First-principles data

CdZnMg2O4 (I-4) | LAK | cell volume per atom: 13.1 Å3/atom
AlCuPtIr (Pmmm) | PBEsol | density of electronic states g(E) within roughly 0.2 eV on either side of the Fermi level: 0.416 states/eV per atom | Fermi velocity averaged over the Fermi surface: 4.112 10⁵ m/s | shear modulus (VRH average): 77.20 GPa | Young's modulus (Voigt–Reuss–Hill average): 208.9 GPa | Poisson's ratio from the Hill-averaged bulk and shear moduli: 0.353 | longitudinal sound speed in the polycrystalline material: 4.776 km s⁻¹